DFT results

Q: What does r2SCAN+rVV10 give for H2 adsorbed on methylated amorphous SiO2 (a model of SiOCH), with 2.8 Si-CH3 and 1.4 OH per nm², carrying the product of O-H* + RuCp2 → O-Ru(C5H5)* + CpH (simulation cell cross-section 1.45 nm²) (remark: one patch of a glass that a learned potential made; the slab may have a lower form)?
A: The change in the cell's dipole moment on adsorption (positive if its positive end points outward) is 0.04 e Å, the zero-point energy (ZPE) contribution to the adsorption energy is 0.16 eV and the ΔS_ads^harm at 250 °C, 1 bar is -121 J/(mol K).